Simulation summary

HSE06 run on C interstitial near the polar-face interfaces of SiO2 on 4H-SiC, model 3, 1.5 Å into the 4H-SiC from interface 1, the Si face, (0001), of 4H-SiC against SiO2, bonded to 2 C + 1 Si at charge +2, bonded to 1 C + 3 Si at charge -2 (remark: one site in one model; the defect moves or rebonds away from this site; its depth differs with its charge; this method missed its lab check; includes rebonding) finished: vertical level above valence band of 4H-SiC (charge +1 to 0) = 2.28 eV, relaxation energy after the vertical transition (charge +1 to 0) = 0.98 eV, vertical level above valence band of 4H-SiC (charge 0 to +1) = 0.56 eV, relaxation energy after the vertical transition (charge 0 to +1) = 0.73 eV, mass-weighted displacement ΔQ between the charge states (+1/0) = 10.8 amu^½ Å